Zr2Mo2CrC5 (R3m) (-2% uniaxial strain along [0001]) was studied in HSE06, where its calculated bandgap equals 0.00 eV.
Within SevenNet-0 (machine-learned potential), CoPt2Al4 (C2/m, No. 12) (remark: without LO-TO splitting) is found to have a highest optical phonon frequency at Γ of 334 cm⁻¹.
Au2Pb5 (R-3m, No. 166) was studied in WC, where its density of states within about 0.2 eV of the Fermi energy equals 0.540 states/eV per atom.
CaCu4P2 (Cmmm, No. 65) was studied in PET-MAD-S 1.6 (machine-learned potential), where its Voigt–Reuss–Hill shear modulus equals 52.34 GPa, its isotropic Young's modulus in the Voigt–Reuss–Hill (VRH) scheme equals 128.2 GPa, its Poisson's ratio νH in the Hill approximation equals 0.225, its polycrystalline longitudinal sound velocity equals 5.001 km s⁻¹, its transverse acoustic velocity vT in polycrystalline form equals 2.980 km s⁻¹ and its elastic Debye temperature θD equals 404.3 K.
ordered Ge4BiAs0.5P1.5 (Pm, No. 6) was studied in MACE-MPA-0 (machine-learned potential), where its formation energy from the elements equals 0.16 eV per atom.
Within SevenNet-0 (machine-learned potential), Y4Pt4Ga (C2/m, No. 12) is found to have a lowest zone-center optical phonon frequency (negative if imaginary) of 50.11 cm⁻¹.
Within v2-sregTM, RuNiAl2 (P4/mmm, No. 123) ((100) in-plane biaxial strain of +2%) is found to have a density of states within about 0.2 eV of the Fermi energy of 0.229 states/eV per atom and an average vF of 6.189 10⁵ m/s.
MgC2 (P42/mnm) was studied in GW (G₀W₀@r2SCAN), where its calculated direct band gap equals 5.022 eV.